1. BeHgMg2S4 [R3m]: GW (G0W0@r2SCAN) calculated lowest direct band-gap energy E_dir 2.527 eV
2. FrScSe2 [#166], on the lattice of FrLuSe2: HSE06 hybrid DFT calculated lowest direct band-gap energy E_dir 2.611 eV